Calculated properties

Calculations on Heusler Co₂MnGa [Fm3̄m] ((111) plane strained biaxially by -1%) with TPSS yield a magnetic moment of 1.02 μB/atom. Experiment gives unstrained Co2MnGa (L21, Fm-3m) a saturation moment per atom of 1.01 μB (spontaneous magnetisation at 4.2 or 5 K).

With LAK, we obtain for tetragonal AgNi₂Ga [P4/mmm] (with the lattice vectors of PdNi₂Ga) a magnetic moment of 0.00 μB/atom.